r2SCAN meta-GGA run on Zr2O(PO4)2 (space group Cmce) finished: electronic dielectric constant = 3.30, lowest optical phonon frequency = 53 cm⁻¹, ω_max(Γ) with LO–TO splitting = 1289 cm⁻¹, highest principal index of refraction = 1.88, largest principal value of Z*(Zr) = 6.54 e
r2SCAN+rVV10 run on Lu4 Nb3 O16 V1 (space group #5) finished: V/N = 11.7 A^3/atom
HSE06, on the structure from r2SCAN, of the electrons alone, at long wavelengths run on Bi1 C2 Li1 O6 (space group #26) finished: optical birefringence from the HSE06 hybrid functional = 0.215, HSE06 refractive index = 1.773
DFT (PBEsol) run on Ba1 Na3 Tl2 (space group #191) finished: calculated bandgap = 0.00 eV
r2SCAN+rVV10 run on I1 O4 Pb1 Re1 (space group #156) finished: V/N = 24.5 A^3/atom
r2SCAN+rVV10 run on Br6 Cs2 Ge1 Mg1 (space group #186) finished: magnetization M = 0.00 μ_B/atom
Boltzmann equation in PET-MAD (on a structure that the potential relaxed and DFT didn't) run on Bi1 La1 O6 Zr1 (space group #149), temperature: 300 finished: direction-averaged lattice thermal conductivity at 300 K from the phonon BTE with a machine-learning interatomic potential = 5.30 W m-1 K-1, largest eigenvalue of the κ_l tensor at 300 K (MLIP + BTE) = 5.70 W m-1 K-1, smallest principal value of the MLIP-based BTE lattice thermal conductivity tensor at 300 K = 4.50 W m-1 K-1, κ_ph anisotropy ratio (max/min, 300 K, MLFF + BTE) = 1.26, directionally averaged lattice thermal conductivity κ_L of the isotopically pure crystal at 300 K from the phonon BTE with an ML potential = 5.40 W m-1 K-1, mean ratio of phonon linewidth to phonon frequency at 300 K from the Boltzmann equation with MLIP force constants = 1.8 %
AMSET without the carriers' screening of phonons (r2SCAN's bands fitted to HSE06's, with spin-orbit coupling) run on Ge1 Hf1 Te4 (space group #36), temperature: 600, bands: hse06, carriers: holes, doping: 19 finished: hole mobility at 600 K (AMSET) = 65 cm²/(V s), hole mobility μ_h at 600 K along the second-highest-mobility axis (AMSET) = 56 cm²/(V s), fraction of hole scattering due to polar phonons in the pure crystal at 600 K = 93 %, hole POP scattering rate at 600 K (undoped crystal) = 52.0 per ps, hole mobility at p = 10¹⁹ cm⁻³ and 600 K (AMSET) = 52 cm²/(V s), σ (p = 10¹⁹ cm⁻³, 600 K, AMSET) = 83 S/cm